- TiSi$_2$O$_6$ (amorphous), one triplet O2 molecule, at one cell's lowest site, centred 2.97 Å from the nearest atom of the undisturbed glass, closest contact O to O 2.94 Å, at rest: r2SCAN+rVV10 (remark: a learned potential made the glass; the search can miss sites where the gas takes an electron or reacts) highest harmonic frequency of the guest (host atoms fixed) 1630 cm^-1, 2nd highest harmonic vibrational wavenumber of the guest in the rigid glass 130 cm^-1, guest harm. vib. freq. (3rd highest, glass fixed) 80 cm^-1, 4th largest harmonic wavenumber of the guest species with the host immobilized 70 cm^-1, 5th largest harmonic wavenumber of the guest species with the host immobilized 60 cm^-1, 6th largest harmonic wavenumber of the guest species with the host immobilized 40 cm^-1
- GeS$_2$ (amorphous), one H2O molecule, at one cell's bottleneck, centred 2.58 Å from the nearest atom of the undisturbed glass, closest contact H to S 2.44 Å, at the transition state: r2SCAN+rVV10 (remark: a learned potential made the glass; what the saddle joins is unconfirmed; the barrier is only a lower bound for its path; one of the path's saddles is unconfirmed, so the barrier may be too low; a lower path may be missing) highest harmonic frequency of the guest (host atoms fixed) 3760 cm^-1, 2nd highest harmonic vibrational wavenumber of the guest in the rigid glass 3650 cm^-1, guest harm. vib. freq. (3rd highest, glass fixed) 1580 cm^-1, 4th largest harmonic wavenumber of the guest species with the host immobilized 410 cm^-1, 5th largest harmonic wavenumber of the guest species with the host immobilized 350 cm^-1, 6th largest harmonic wavenumber of the guest species with the host immobilized 220 cm^-1
- borosilicate glass with an atomic ratio B:Si = 4:15 (modeled as Si$_{30}$B$_8$O$_{72}$), one HF molecule, at one cell's bottleneck, in a ring of 8 Si and 8 O atoms, centred 1.85 Å from the nearest atom of the undisturbed glass, closest contact H to O 1.63 Å, at the transition state: r2SCAN+rVV10 (remark: the glass is a bond-switching model) highest harmonic frequency of the guest (host atoms fixed) 3500 cm^-1, 2nd highest harmonic vibrational wavenumber of the guest in the rigid glass 790 cm^-1, guest harm. vib. freq. (3rd highest, glass fixed) 670 cm^-1, 4th largest harmonic wavenumber of the guest species with the host immobilized 240 cm^-1, 5th largest harmonic wavenumber of the guest species with the host immobilized 230 cm^-1
- amorphous ZrSiO4, one N2 molecule, at one cell's bottleneck, in a ring of 2 Zr, 3 Si and 5 O atoms, centred 1.85 Å from the nearest atom of the undisturbed glass, closest contact N to O 2.26 Å, at the transition state: r2SCAN+rVV10 (remark: a learned potential made the glass) highest harmonic frequency of the guest (host atoms fixed) 2350 cm^-1, 2nd highest harmonic vibrational wavenumber of the guest in the rigid glass 410 cm^-1, guest harm. vib. freq. (3rd highest, glass fixed) 370 cm^-1, 4th largest harmonic wavenumber of the guest species with the host immobilized 280 cm^-1, 5th largest harmonic wavenumber of the guest species with the host immobilized 220 cm^-1
- hydrogenated a-SiC containing 42 atom % H (Si$_{40}$C$_{44}$H$_{60}$ supercell), one CH4 molecule, at one cell's bottleneck, in a ring of 9 Si and 9 C atoms, centred 1.29 Å from the nearest atom of the undisturbed glass, closest contact H to H 1.69 Å, at the transition state: r2SCAN+rVV10 (remark: the glass is a bond-switching model) highest harmonic frequency of the guest (host atoms fixed) 3260 cm^-1, 2nd highest harmonic vibrational wavenumber of the guest in the rigid glass 3200 cm^-1, guest harm. vib. freq. (3rd highest, glass fixed) 3180 cm^-1, 4th largest harmonic wavenumber of the guest species with the host immobilized 3040 cm^-1, 5th largest harmonic wavenumber of the guest species with the host immobilized 1560 cm^-1, 6th largest harmonic wavenumber of the guest species with the host immobilized 1540 cm^-1
- GeSe$_2$ (amorphous), one CO molecule, at one cell's lowest site, centred 3.41 Å from the nearest atom of the undisturbed glass, closest contact C to Se 3.16 Å, at rest: r2SCAN+rVV10 (remark: a learned potential made the glass) highest harmonic frequency of the guest (host atoms fixed) 2160 cm^-1, 2nd highest harmonic vibrational wavenumber of the guest in the rigid glass 180 cm^-1, guest harm. vib. freq. (3rd highest, glass fixed) 100 cm^-1, 4th largest harmonic wavenumber of the guest species with the host immobilized 80 cm^-1, 5th largest harmonic wavenumber of the guest species with the host immobilized 70 cm^-1, 6th largest harmonic wavenumber of the guest species with the host immobilized 50 cm^-1
- amorphous Zr2Al2O7, one Ne atom, at one cell's lowest site, centred 2.26 Å from the nearest atom of the undisturbed glass, closest contact Ne to O 2.45 Å, at rest: r2SCAN+rVV10 (remark: a learned potential made the glass) highest harmonic frequency of the guest (host atoms fixed) 200 cm^-1, 2nd highest harmonic vibrational wavenumber of the guest in the rigid glass 180 cm^-1, guest harm. vib. freq. (3rd highest, glass fixed) 150 cm^-1
- ZnSnO$_3$ (amorphous), one Ne atom, at one cell's lowest site, centred 2.29 Å from the nearest atom of the undisturbed glass, closest contact Ne to O 2.41 Å, at rest: r2SCAN+rVV10 (remark: a learned potential made the glass) highest harmonic frequency of the guest (host atoms fixed) 280 cm^-1, 2nd highest harmonic vibrational wavenumber of the guest in the rigid glass 190 cm^-1, guest harm. vib. freq. (3rd highest, glass fixed) 130 cm^-1
- MgAl$_2$O$_4$ (amorphous), one N2 molecule, at one cell's bottleneck, in a ring of 3 Al, 3 Mg and 6 O atoms, centred 1.55 Å from the nearest atom of the undisturbed glass, closest contact N to Mg 2.11 Å, at the transition state: r2SCAN+rVV10 (remark: a learned potential made the glass; bonds of the glass change; a lower path may be missing) highest harmonic frequency of the guest (host atoms fixed) 2300 cm^-1, 2nd highest harmonic vibrational wavenumber of the guest in the rigid glass 410 cm^-1, guest harm. vib. freq. (3rd highest, glass fixed) 320 cm^-1, 4th largest harmonic wavenumber of the guest species with the host immobilized 230 cm^-1, 5th largest harmonic wavenumber of the guest species with the host immobilized 180 cm^-1
- LaAlO$_3$ (amorphous), one H2O molecule, at one cell's lowest site, centred 2.28 Å from the nearest atom of the undisturbed glass, closest contact H to O 1.51 Å, at rest: r2SCAN+rVV10 (remark: a learned potential made the glass; for the intact gas, which may also react with the glass; a structure isn't fully relaxed) highest harmonic frequency of the guest (host atoms fixed) 2710 cm^-1, 2nd highest harmonic vibrational wavenumber of the guest in the rigid glass 2600 cm^-1, guest harm. vib. freq. (3rd highest, glass fixed) 1580 cm^-1, 4th largest harmonic wavenumber of the guest species with the host immobilized 1080 cm^-1, 5th largest harmonic wavenumber of the guest species with the host immobilized 1010 cm^-1, 6th largest harmonic wavenumber of the guest species with the host immobilized 910 cm^-1
- non-crystalline SiCN hydrogenated to 21 at.% H (cell formula Si$_{46}$N$_{32}$C$_{26}$H$_{28}$), one Xe atom, at one cell's bottleneck, in a ring of 11 Si, 4 C and 7 N atoms, centred 1.66 Å from the nearest atom of the undisturbed glass, closest contact Xe to H 2.37 Å, at the transition state: r2SCAN+rVV10 (remark: the glass is a bond-switching model; counted from a lower form of the glass) highest harmonic frequency of the guest (host atoms fixed) 180 cm^-1, 2nd highest harmonic vibrational wavenumber of the guest in the rigid glass 140 cm^-1
- Nb$_2$O$_5$ (amorphous), one triplet O2 molecule, at one cell's bottleneck, in a ring of 5 Nb and 5 O atoms, centred 2.16 Å from the nearest atom of the undisturbed glass, closest contact O to O 2.47 Å, at the transition state: r2SCAN+rVV10 (remark: a learned potential made the glass; the search can miss sites where the gas takes an electron or reacts) highest harmonic frequency of the guest (host atoms fixed) 1590 cm^-1, 2nd highest harmonic vibrational wavenumber of the guest in the rigid glass 290 cm^-1, guest harm. vib. freq. (3rd highest, glass fixed) 280 cm^-1, 4th largest harmonic wavenumber of the guest species with the host immobilized 260 cm^-1, 5th largest harmonic wavenumber of the guest species with the host immobilized 250 cm^-1
- amorphous Al3O3N, one Ne atom, at one cell's lowest site, centred 2.2 Å from the nearest atom of the undisturbed glass, closest contact Ne to O 2.36 Å, at rest: r2SCAN+rVV10 (remark: a learned potential made the glass) highest harmonic frequency of the guest (host atoms fixed) 320 cm^-1, 2nd highest harmonic vibrational wavenumber of the guest in the rigid glass 130 cm^-1, guest harm. vib. freq. (3rd highest, glass fixed) 100 cm^-1
- Na$_2$Si$_2$O$_5$ (amorphous), one H2 molecule, at one cell's bottleneck, in a ring of 2 Na, 5 Si and 7 O atoms, centred 1.1 Å from the nearest atom of the undisturbed glass, closest contact H to O 2.15 Å, at the transition state: r2SCAN+rVV10 (remark: a learned potential made the glass; bonds of the glass change; one of the path's saddles is unconfirmed, so the barrier may be too low) highest harmonic frequency of the guest (host atoms fixed) 4390 cm^-1, 2nd highest harmonic vibrational wavenumber of the guest in the rigid glass 710 cm^-1, guest harm. vib. freq. (3rd highest, glass fixed) 540 cm^-1, 4th largest harmonic wavenumber of the guest species with the host immobilized 490 cm^-1, 5th largest harmonic wavenumber of the guest species with the host immobilized 250 cm^-1
- Al$_2$O$_3$ (amorphous), one triplet O2 molecule, at one cell's lowest site, centred 2.23 Å from the nearest atom of the undisturbed glass, closest contact O to O 2.41 Å, at rest: r2SCAN+rVV10 (remark: a learned potential made the glass; the search can miss sites where the gas takes an electron or reacts) highest harmonic frequency of the guest (host atoms fixed) 1580 cm^-1, 2nd highest harmonic vibrational wavenumber of the guest in the rigid glass 260 cm^-1, guest harm. vib. freq. (3rd highest, glass fixed) 240 cm^-1, 4th largest harmonic wavenumber of the guest species with the host immobilized 180 cm^-1, 5th largest harmonic wavenumber of the guest species with the host immobilized 140 cm^-1, 6th largest harmonic wavenumber of the guest species with the host immobilized 110 cm^-1
- organosilicate glass (SiCOH) with one methyl group to each Si (modelled as Si22C22O33H66), one Cl2 molecule, at one cell's bottleneck, centred 1.19 Å from the nearest atom of the undisturbed glass, closest contact Cl to H 2.64 Å, at the transition state: r2SCAN+rVV10 (remark: the glass is a bond-switching model; for the intact gas, which may also react with the glass; what the saddle joins is unconfirmed; the barrier is only a lower bound for its path; one of the path's saddles is unconfirmed, so the barrier may be too low; a lower path may be missing) highest harmonic frequency of the guest (host atoms fixed) 540 cm^-1, 2nd highest harmonic vibrational wavenumber of the guest in the rigid glass 140 cm^-1, guest harm. vib. freq. (3rd highest, glass fixed) 110 cm^-1, 4th largest harmonic wavenumber of the guest species with the host immobilized 90 cm^-1, 5th largest harmonic wavenumber of the guest species with the host immobilized 70 cm^-1
- normal-density SiO$_2$ continuous random network generated by bond switching, one HCl molecule, at one cell's lowest site, centred 3.19 Å from the nearest atom of the undisturbed glass, closest contact H to O 1.95 Å, at rest: r2SCAN+rVV10 (remark: the glass is a bond-switching model) highest harmonic frequency of the guest (host atoms fixed) 2760 cm^-1, 2nd highest harmonic vibrational wavenumber of the guest in the rigid glass 430 cm^-1, guest harm. vib. freq. (3rd highest, glass fixed) 370 cm^-1, 4th largest harmonic wavenumber of the guest species with the host immobilized 110 cm^-1, 5th largest harmonic wavenumber of the guest species with the host immobilized 60 cm^-1, 6th largest harmonic wavenumber of the guest species with the host immobilized 30 cm^-1
- HfAl$_2$O$_5$ (amorphous), one Kr atom, at one cell's bottleneck, in a ring of 4 Al, 2 Hf and 6 O atoms, centred 1.54 Å from the nearest atom of the undisturbed glass, closest contact Kr to O 2.54 Å, at the transition state: r2SCAN+rVV10 (remark: a learned potential made the glass; bonds of the glass change; a lower path may be missing) highest harmonic frequency of the guest (host atoms fixed) 230 cm^-1, 2nd highest harmonic vibrational wavenumber of the guest in the rigid glass 180 cm^-1
- As$_2$Se$_3$ (amorphous), one HF molecule, at one cell's lowest site, centred 3.04 Å from the nearest atom of the undisturbed glass, closest contact H to Se 2.23 Å, at rest: r2SCAN+rVV10 (remark: a learned potential made the glass) highest harmonic frequency of the guest (host atoms fixed) 3310 cm^-1, 2nd highest harmonic vibrational wavenumber of the guest in the rigid glass 630 cm^-1, guest harm. vib. freq. (3rd highest, glass fixed) 600 cm^-1, 4th largest harmonic wavenumber of the guest species with the host immobilized 160 cm^-1, 5th largest harmonic wavenumber of the guest species with the host immobilized 90 cm^-1, 6th largest harmonic wavenumber of the guest species with the host immobilized 40 cm^-1
- amorphous GeO2, one H2O molecule, at one cell's bottleneck, in a ring of 11 Ge and 11 O atoms, centred 2.18 Å from the nearest atom of the undisturbed glass, closest contact H to O 1.89 Å, at the transition state: r2SCAN+rVV10 (remark: a learned potential made the glass) 7th largest harmonic wavenumber of the guest species with the host immobilized 270 cm^-1, 8th largest harmonic wavenumber of the guest species with the host immobilized 170 cm^-1